formula  system  method  shortest bond from adsorbate N to surface Mo [Å]  N-H bond length within the adsorbate [Å]  N-N bond length within the adsorbate [Å]
NH2NH on Br-precovered Mo(321) (6.3 Br/nm²)  1.11 nm² surface supercell  rev-vdW-DF2  2.12  1.03  1.45